According to MACE-MPA-0 (machine-learned potential), a neutral phosphorus monovacancy (V_P) (5-fold site) in tetragonal Rh7ScCa2P3 in I-4m2, tetragonal (relative to the pure elements, supercell of 26 atoms) has an E_f of 4.11 eV.
At the r2SCAN meta-GGA level, nitrogen incorporated on the sulfur sublattice (N_S) (site 5 of 8) in trigonal ordered Mg0.375Zn0.625S in P3m1, trigonal (1 out of 24) (remark: doubtful) shows a substitution energy of 3.67 eV.
At the HSE06 hybrid DFT level, a neutral polonium monovacancy (V_Po) (1-fold site) in triclinic polonium(II) sulfide (PoS) in P1, triclinic (S-rich limit, 24-atom supercell) (remark: doubtful: it includes the strain energy of another functional's geometry) shows an E_f of 1.80 eV.
According to DSH, molybdenum incorporated on the titanium sublattice (Mo_Ti) in orthorhombic TiSrSi2O7 in Cmcm, orthorhombic (1 out of 4) has a calculated highest occupied to lowest unoccupied eigenvalue gap of 4.886 eV.
At the DFT (PBEsol) level, a (100) film of V4N3 (about 8 Å thick) shows an a-axis length of 4.035 Å, a b-axis length of 7.948 Å, a ⟨dNN⟩ of 1.946 Å and an out-of-plane distance between the outermost atoms of 6.432 Å.
According to EV93, tetragonal In2CdGeAs4 (100) in I-42m, tetragonal (15.1 Å slab) has a work function φ of 3.48 eV.
At the DFT (PBEsol) level, a neutral Al vacancy (next to 6 Al, 3 Mo, 1 Ta and 2 Ti) in TiTaMo2Al8 in Imm2 (36-atom cell) shows a DOS near EF (about ±0.4 eV) of 0.593 states/eV per atom.
According to DFT (PBEsol), cubic Zn2PtZr (110) in F-43m, cubic (8.9 Å slab) has a surface energy γ of 1.63 J m-2.